At the PBEsol level, a 2-atom Sn cluster on Si(111), with one H on each top Si atom (lowest form found, unreacted with the surface) (remark: the same calculation in r2SCAN+rVV10 missed its lab check; the intact adatom is only metastable; rests on an intact structure that is metastable against reacting with the surface) shows a binding energy per atom against isolated adatoms (positive if bound) of 0.80 eV and an energy to detach one atom as an isolated adatom of 1.61 eV.
At the r²SCAN+rVV10 level, Ni_2 on TiN(111):F, with F in all sites of the next N layer (lowest-lying isomer found, unreacted with the support) (remark: this method missed its lab check; rests on an intact structure that is metastable against reacting with the surface; an idealized termination) shows a binding energy per atom against isolated adatoms (positive if bound) of 0.19 eV, an energy to detach one atom as an isolated adatom of 0.37 eV, an energy per atom relative to the bulk metal of 3.44 eV and a binding energy per atom against free atoms (positive if bound) of 1.41 eV.
At the PBEsol level, 6-atom zinc cluster on the (0001) surface of titanium (lowest-lying isomer found, unreacted with the support) (remark: the same calculation in r2SCAN+rVV10 missed its lab check; a larger cell may hold a lower, longer shape; the program warned about an electronic state; the slab's magnetism may be an artefact) shows a binding energy per atom against isolated adatoms (positive if bound) of 0.13 eV, an energy to detach one atom as an isolated adatom of 0.21 eV, an energy per atom relative to the bulk metal of -0.41 eV, a binding energy per atom against free atoms (positive if bound) of 1.99 eV, an energy to split into adsorbed clusters of 4 and 2 atoms of 0.35 eV and an energy to split into adsorbed clusters of 3 and 3 atoms of 0.36 eV.
According to r²SCAN+rVV10, Ti2 cluster adsorbed on monolayer WS2 (lowest-lying isomer found, unreacted with the support) (remark: this method missed its lab check; the intact adatom is only metastable; rests on an intact structure that is metastable against reacting with the surface) has a binding energy per atom against isolated adatoms (positive if bound) of 0.57 eV and an energy to detach one atom as an isolated adatom of 1.14 eV.
According to rev-vdW-DF2, a 4-atom Pd cluster on bare β-Si3N4(0001) (lowest form found, unreacted with the surface) (remark: the same calculation in r2SCAN+rVV10 missed its lab check; a much lower form may have been missed; the surface is metastable, as it has a lower form) has a binding energy per atom against isolated adatoms (positive if bound) of -0.09 eV, an energy to detach one atom as an isolated adatom of -0.43 eV, an energy per atom relative to the bulk metal of 0.06 eV, a binding energy per atom against free atoms (positive if bound) of 3.96 eV and an energy to split into adsorbed clusters of 2 and 2 atoms of -0.43 eV.
At the HSE06+D3(BJ)//r²SCAN+rVV10 level, Sn_6/4H-SiC(0001) with each topmost Si atom capped by one H (lowest-lying isomer found, unreacted with the support) (remark: the same calculation in r2SCAN+rVV10 missed its lab check) shows a binding energy per atom against isolated adatoms (positive if bound) of 2.12 eV, a binding energy per atom against free atoms (positive if bound) of 2.78 eV and an energy to split into adsorbed clusters of 4 and 2 atoms of 3.58 eV.
At the PBEsol level, a 2-atom Nb cluster on monolayer MoSe2 (lowest form found, unreacted with the surface) (remark: the same calculation in r2SCAN+rVV10 missed its lab check; rests on an intact structure that is metastable against reacting with the surface) shows a binding energy per atom against isolated adatoms (positive if bound) of 1.25 eV, an energy to detach one atom as an isolated adatom of 2.50 eV and an energy per atom relative to the bulk metal of 3.77 eV.
At the PBEsol level, a 6-atom Sn nanocluster on the (101) face of α-cristobalite SiO2 carrying 2.4 Me3SiO groups/nm² and 2.4 OH groups/nm² (lowest-lying isomer found, unreacted with the support) (remark: the same calculation in r2SCAN+rVV10 missed its lab check; an atom lies within the surface; may include a change of the surface itself; includes the cost of raising sunken adatoms to the surface) shows a binding energy per atom against isolated adatoms (positive if bound) of 2.38 eV and an energy to detach one atom as an isolated adatom of 3.32 eV.